1. aqueous cleavage of the Si-Si bond of SiH3-SiH3 (a cluster model of silicon) by water (helped by H3PO4), explicit solvation by 3 extra waters, 1 molar etchant, direct channel, not via an adduct: ωB97M-V/C-PCM//B3LYP-D4 (remark: this method missed its lab check) activation free energy at 25 °C (largest rise from the reactants or any earlier minimum) 151.4 kJ/mol, log10 of the Eyring rate constant per bond (s⁻¹) at 25 °C and 1 M etchant -13.7
2. HF2⁻ attack on a SiF3-OSiH3 cluster representing SiO2 with Si–O bond rupture in aqueous medium, with 3 extra explicit water molecules and 1 M etchant, via an associative route other than the lowest route identified: DLPNO-CCSD(T)/CBS//B3LYP-D4 plus ωB97M-V/SMD solvation (remark: this method missed its lab check; rough, as a constrained structure stands in for a saddle) activation free energy at 25 °C (largest rise from the reactants or any earlier minimum) 38.9 kJ/mol
3. hydrolytic cleavage of the Si-Si bond of Si(SiH3)2(OH)-SiH3 in liquid water (cluster model for Si), +2 explicit H2O, pure H2O, direct, no adduct: DLPNO-CCSD(T)/CBS//B3LYP-D4 plus ωB97M-V/SMD solvation (remark: this method missed its lab check) activation free energy at 25 °C (largest rise from the reactants or any earlier minimum) 136.9 kJ/mol, decadic logarithm of the Eyring–Polanyi rate per bond in s⁻¹ at 25 °C in neat water -11.2
4. Si-O bond breaking by F⁻(aq) in SiO2 modeled as a Si(OH)3-OSiH3 cluster, 4 additional explicit H₂O, etchant at 1 mol L⁻¹, associative reaction path: PBE0-D3(BJ)/SMD//B3LYP-D4 (remark: this method missed its lab check) activation free energy at 25 °C (largest rise from the reactants or any earlier minimum) 56.5 kJ/mol, log10 of the Eyring rate constant per bond (s⁻¹) at 25 °C and 1 M etchant 2.9
5. OH⁻-induced cleavage in water of the Si-Si bond in the Si(OH)-Si dimer of a silicon cluster model (a nine-atom Si(100) cage plus H caps), explicit solvation by 3 extra waters, 1 molar etchant, direct channel, not via an adduct: ωB97M-V/SMD//B3LYP-D4 (remark: this method missed its lab check; a lower path may exist) activation free energy at 25 °C (largest rise from the reactants or any earlier minimum) 65.6 kJ/mol, log10 of the Eyring rate constant per bond (s⁻¹) at 25 °C and 1 M etchant 1.3, base-10 logarithm of the second-order rate constant per bond in L/(mol·s) from the Eyring equation at 25 °C and infinite dilution 4.7
6. the aqueous cleavage of the B-O bond of [B(OH)F2-OSiH3]⁻ (a cluster model of borosilicate glass) by HF2⁻, 3 further explicit waters, etchant at 1 mol/L, an alternative to the lowest path found, dissociative path: DLPNO-CCSD(T)/CBS//B3LYP-D4 plus ωB97M-V/SMD solvation (remark: this method missed its lab check; continuum solvation is poor at so high a charge) activation free energy at 25 °C (largest rise from the reactants or any earlier minimum) 106.9 kJ/mol
7. Si-Ge bond breaking by F⁻(aq) in SiGe modeled as a SiH2(OH)-Ge(SiH3)3 cluster, 3 additional explicit H₂O, etchant at 1 mol L⁻¹, associative reaction path: ωB97M-V/C-PCM//B3LYP-D4 (remark: this method missed its lab check; ωB97M-V's barriers for Ge and SiGe are far above those from measured etch rates) activation free energy at 25 °C (largest rise from the reactants or any earlier minimum) 45.1 kJ/mol, log10 of the Eyring rate constant per bond (s⁻¹) at 25 °C and 1 M etchant 4.9
8. aqueous-phase scission of the titanium–oxygen bond in Ti(OH)2F-OTi(OH)3 (a molecular model for TiO2) by H3PO4, 3 additional explicit H₂O, etchant at 1 mol L⁻¹, path starting with binding of the new group at the metal center: ωB97M-V/C-PCM//B3LYP-D4 (remark: this method missed its lab check; rough, as its top isn't a saddle; the metal has fewer neighbors than in many solids, so may react far more easily than its film; the metal may hold too few waters; ωB97M-V's barriers on metals are below measured ones; forms with a further bridge, which can be much lower, were left out) Gibbs free energy barrier at 25 °C (largest rise from the reactants or any preceding minimum, including off-path minima) 61.5 kJ/mol, log10 of the Eyring rate constant per bond (s⁻¹) at 25 °C and 1 M etchant 2.0
9. Ge-Si bond breaking by F⁻(aq) in SiGe modeled as a GeH(SiH3)2-SiH3 cluster, 3 additional explicit H₂O, etchant at 1 mol L⁻¹, alternative pathway (direct, no adduct) rather than the lowest found: ωB97M-V/C-PCM//B3LYP-D4 (remark: this method missed its lab check; rough, as a constrained structure stands in for a saddle; ωB97M-V's barriers for Ge and SiGe are far above those from measured etch rates) activation free energy at 25 °C (largest rise from the reactants or any earlier minimum) 177.5 kJ/mol
10. the aqueous cleavage of the Si-O bond of Si(OH)3-OAl(OH)2(H2O) (a cluster model of a silicate of Al) by acid hydrolysis with H3O⁺, 3 further explicit waters, etchant at 1 mol/L, an alternative to the lowest path found, associative path: PBE0-D3(BJ)/SMD//B3LYP-D4 (remark: this method missed its lab check; the metal has fewer neighbors than in many solids, so may react far more easily than its film; the metal may hold too few waters; forms with a further bridge, which can be much lower, were left out) activation free energy at 25 °C (largest rise from the reactants or any earlier minimum) 82.5 kJ/mol
11. cleavage of the Si–N bond in the silicon nitride model cluster Si(OH)3-N(SiH3)2 by aqueous HF2⁻ in the presence of NH4⁺, reactants plus 3 explicit H2O, preformed etchant complex conc. 1 M, associative mechanism, alt. to lowest path found: PBE0-D3(BJ)/SMD//B3LYP-D4 (remark: this method missed its lab check; ωB97M-V's Si-N barriers are far below those from measured etch rates) activation free energy at 25 °C (largest rise from the reactants or any earlier minimum) 74.4 kJ/mol
12. reaction in which HO2⁻ in water oxidizes the silicon–silicon bond of the Si model cluster SiH2(OH)-SiH(SiH3)2, 3 additional explicit water molecules, 1 M etchant, stepwise oxidation: ωB97M-V/C-PCM//B3LYP-D4 (remark: this method missed its lab check) activation free energy at 25 °C (largest rise from the reactants or any earlier minimum) 27.4 kJ/mol, log10 of the Eyring rate constant per bond (s⁻¹) at 25 °C and 1 M etchant 8.0
13. aqueous oxidation of the Si-Si bond of SiH2(OH)-SiH2CH3 (a cluster model of carbon-doped silicon) by peracetic acid, 3 additional explicit water molecules, 1 M etchant, stepwise oxidation: r2SCAN-D4/SMD//B3LYP-D4 (remark: this method missed its lab check) activation free energy at 25 °C (largest rise from the reactants or any earlier minimum) 61.1 kJ/mol, log10 of the Eyring rate constant per bond (s⁻¹) at 25 °C and 1 M etchant 2.1
14. Si–N scission of a water-solvated silicon nitride cluster (Si(NH2)3-NHSiH3) by H3PO4 in combination with the H3O⁺ cation, associative reaction path, 1 M etchant as a preformed complex, 3 added explicit waters: PBE0-D3(BJ)/SMD//B3LYP-D4 (remark: this method missed its lab check; probably overstates the barrier, as another protonated group would leave first; ωB97M-V's Si-N barriers are far below those from measured etch rates) activation free energy at 25 °C (largest rise from the reactants or any earlier minimum) 43.7 kJ/mol, base-10 logarithm of the per-bond Eyring rate in s⁻¹ at 25 °C and a pre-associated etchant concentration of 1 mol L⁻¹ 5.1
15. the aqueous cleavage of the Si-Ge bond of Si(GeH3)(OH)2-GeH3 (a cluster model of SiGe) by OH⁻, 3 further explicit waters, etchant at 1 mol/L, associative path: PBE0-D3(BJ)/SMD//B3LYP-D4 (remark: this method missed its lab check; ωB97M-V's barriers for Ge and SiGe are far above those from measured etch rates) activation free energy at 25 °C (largest rise from the reactants or any earlier minimum) 56.4 kJ/mol, log10 of the Eyring rate constant per bond (s⁻¹) at 25 °C and 1 M etchant 2.9
16. Si–O bond cleavage by HF in the low-k organosilicate cluster model Si(CH3)(OH)2-OSiH3 in aqueous solution, 3 additional explicit H₂O, etchant at 1 mol L⁻¹, associative reaction path: r2SCAN-D4/SMD//B3LYP-D4 (remark: this method missed its lab check) activation free energy at 25 °C (largest rise from the reactants or any earlier minimum) 64.2 kJ/mol, log10 of the Eyring rate constant per bond (s⁻¹) at 25 °C and 1 M etchant 1.5
17. scission of the Si-N bond of SiF3-N(SiH3)2 (a Si3N4 model cluster) by OH⁻ in aqueous solution, 3 additional explicit H₂O, etchant at 1 mol L⁻¹, associative reaction path: r2SCAN-D4/SMD//B3LYP-D4 (remark: this method missed its lab check; ωB97M-V's Si-N barriers are far below those from measured etch rates) activation free energy at 25 °C (largest rise from the reactants or any earlier minimum) 71.2 kJ/mol, log10 of the Eyring rate constant per bond (s⁻¹) at 25 °C and 1 M etchant 0.3
18. water attack facilitated by H3PO4(aq) on the SiN_x model cluster Si(NHSiH3)(NH2)2-NH2 with rupture of the Si–N bond, with 3 extra explicit water molecules and 1 M etchant, via an associative route other than the lowest route identified: PBE0-D3(BJ)/SMD//B3LYP-D4 (remark: this method missed its lab check; ωB97M-V's Si-N barriers are far below those from measured etch rates) activation free energy at 25 °C (largest rise from the reactants or any earlier minimum) 33.1 kJ/mol
19. rupture of the Si–O bond of SiF3-OSi(OH)3 (a molecular model of SiO2) on water attack assisted by 1,2-diaminoethane in aqueous medium, with 3 extra explicit water molecules and 1 M etchant, via an associative route other than the lowest route identified: ωB97M-V/SMD//B3LYP-D4 (remark: this method missed its lab check) activation free energy at 25 °C (largest rise from the reactants or any earlier minimum) 38.9 kJ/mol
20. the aqueous oxidation of the Si-Sn bond of SiH2(OH)-SnH3 (a cluster model of SiGeSn) by HO2⁻, 3 further explicit waters, etchant at 1 mol/L, multistep oxidation: ωB97M-V/SMD//B3LYP-D4 (remark: this method missed its lab check) activation free energy at 25 °C (largest rise from the reactants or any earlier minimum) 39.8 kJ/mol, log10 of the Eyring rate constant per bond (s⁻¹) at 25 °C and 1 M etchant 5.8
21. the aqueous cleavage of the Si-O bond of Si(OSiH3)3-OH (a cluster model of SiO2) by HF with HCl, 3 further explicit waters, etchant at 1 mol/L, its parts already together, associative path: ωB97M-V/SMD//B3LYP-D4 (remark: this method missed its lab check) activation free energy at 25 °C (largest rise from the reactants or any earlier minimum) 63.4 kJ/mol, base-10 logarithm of the per-bond Eyring rate in s⁻¹ at 25 °C and a pre-associated etchant concentration of 1 mol L⁻¹ 1.7
22. wet chemical oxidation of the Si-Si bond of SiHF2-SiH3 (Si cluster model) with aqueous H2O2, 3 additional explicit water molecules, 1 M etchant, stepwise oxidation: DLPNO-CCSD(T)/CBS//B3LYP-D4 plus ωB97M-V/SMD solvation (remark: this method missed its lab check) activation free energy at 25 °C (largest rise from the reactants or any earlier minimum) 64.9 kJ/mol, log10 of the Eyring rate constant per bond (s⁻¹) at 25 °C and 1 M etchant 1.4
23. aqueous oxidation of the Si-Si bond of SiH-Si under the dimer of a nine-atom cage cut from Si(100) and capped with H (a cluster model of silicon) by H2O2, 3 additional explicit water molecules, 1 M etchant, stepwise oxidation: ωB97M-V/SMD//B3LYP-D4 (remark: this method missed its lab check) activation free energy at 25 °C (largest rise from the reactants or any earlier minimum) 132.3 kJ/mol, log10 of the Eyring rate constant per bond (s⁻¹) at 25 °C and 1 M etchant -10.4, base-10 logarithm of the second-order rate constant per bond in L/(mol·s) from the Eyring equation at 25 °C and infinite dilution -10.4
24. P–O scission by H3PO4(aq) in PO(OH)2-OSi(OH)3 (PSG cluster model), explicit solvation by 3 extra waters, 1 molar etchant, direct channel, not via an adduct: ωB97M-V/C-PCM//B3LYP-D4 (remark: this method missed its lab check) activation free energy at 25 °C (largest rise from the reactants or any earlier minimum) 166.2 kJ/mol, log10 of the Eyring rate constant per bond (s⁻¹) at 25 °C and 1 M etchant -16.3
25. F⁻-induced Si-O bond rupture with NH4⁺ present in the SiF3-OSiH3 cluster model of SiO2 in aqueous media, associative reaction path, 1 M etchant as a preformed complex, 3 added explicit waters: r2SCAN-D4/SMD//B3LYP-D4 (remark: this method missed its lab check) activation free energy at 25 °C (largest rise from the reactants or any earlier minimum) 28.4 kJ/mol, base-10 logarithm of the per-bond Eyring rate in s⁻¹ at 25 °C and a pre-associated etchant concentration of 1 mol L⁻¹ 7.8
26. Ge(GeH3)2F-H + H2O2 reaction (Ge–H oxidation, aqueous, Ge cluster model), 3 extra explicit H2O, [etchant] = 1 M, one-step oxidation, not the lowest path found: ωB97M-V/C-PCM//B3LYP-D4 (remark: this method missed its lab check; probably too high, as this functional overestimates saddles with a long O-O bond; ωB97M-V's barriers for Ge and SiGe are far above those from measured etch rates) activation free energy at 25 °C (largest rise from the reactants or any earlier minimum) 174.8 kJ/mol
27. the aqueous oxidation of the Ge-Ge bond of GeH2(GeH3)-GeH3 (a cluster model of germanium) by HOCl, 3 further explicit waters, etchant at 1 mol/L, one-step oxidation: PBE0-D3(BJ)/SMD//B3LYP-D4 (remark: this method missed its lab check; B3LYP-D4 and ωB97M-V disagree, so the saddle may be misplaced; ωB97M-V's barriers for Ge and SiGe are far above those from measured etch rates) activation free energy at 25 °C (largest rise from the reactants or any earlier minimum) 119.8 kJ/mol, log10 of the Eyring rate constant per bond (s⁻¹) at 25 °C and 1 M etchant -8.2
28. aqueous cleavage of the Hf-O bond of Hf(OH)3-OZr(OH)3 (a cluster model of doped or mixed HfO2) by HF with H3O⁺, reactants plus 3 explicit H2O, preformed etchant complex conc. 1 M, incoming group attaches to the metal first: LC-ωPBE-D3(BJ)/SMD//B3LYP-D4 (remark: this method missed its lab check; another path, with a much lower barrier, may be taken instead; the metal has fewer neighbors than in many solids, so may react far more easily than its film; the metal may hold too few waters; ωB97M-V's barriers on metals are below measured ones; forms with a further bridge, which can be much lower, were left out) activation free energy at 25 °C (largest rise from the reactants or any earlier minimum) 72.5 kJ/mol, base-10 logarithm of the per-bond Eyring rate in s⁻¹ at 25 °C and a pre-associated etchant concentration of 1 mol L⁻¹ 0.1
29. OH⁻ attack on a SiH(SiH3)2-GeH3 cluster representing SiGe with Si–Ge bond rupture in aqueous medium, 3 additional explicit H₂O, etchant at 1 mol L⁻¹, alternative pathway (direct, no adduct) rather than the lowest found: PBE0-D3(BJ)/SMD//B3LYP-D4 (remark: this method missed its lab check; ωB97M-V's barriers for Ge and SiGe are far above those from measured etch rates) activation free energy at 25 °C (largest rise from the reactants or any earlier minimum) 68.1 kJ/mol
30. Si–Ge bond oxidation in SiH(GeH3)(OH)-GeH3 (SiGe cluster model) by aqueous H2O2, 3 additional explicit water molecules, 1 M etchant, stepwise oxidation: PBE0-D3(BJ)/SMD//B3LYP-D4 (remark: this method missed its lab check; ωB97M-V's barriers for Ge and SiGe are far above those from measured etch rates) activation free energy at 25 °C (largest rise from the reactants or any earlier minimum) 77.8 kJ/mol, log10 of the Eyring rate constant per bond (s⁻¹) at 25 °C and 1 M etchant -0.8
31. aqueous-phase peroxyacetic acid oxidation of the Si-H bond in a Si(GeH3)(SiH3)2-H cluster representing SiGe, one-step oxidation, [etchant] = 1 M, 3 extra explicit H2O: ωB97M-V/C-PCM//B3LYP-D4 (remark: this method missed its lab check; B3LYP-D4 and ωB97M-V disagree, so the saddle may be misplaced; probably too high, as this functional overestimates saddles with a long O-O bond) activation free energy at 25 °C (largest rise from the reactants or any earlier minimum) 157.0 kJ/mol, log10 of the Eyring rate constant per bond (s⁻¹) at 25 °C and 1 M etchant -14.7
32. aqueous oxidation of the Si-Si bond of Si(OH)-Si across the dimer of a nine-atom cage cut from Si(100) and capped with H (a cluster model of silicon) by HO2⁻, 3 additional explicit water molecules, 1 M etchant, stepwise oxidation: LC-ωPBE-D3(BJ)/SMD//B3LYP-D4 (remark: this method missed its lab check) activation free energy at 25 °C (largest rise from the reactants or any earlier minimum) 55.1 kJ/mol, log10 of the Eyring rate constant per bond (s⁻¹) at 25 °C and 1 M etchant 3.1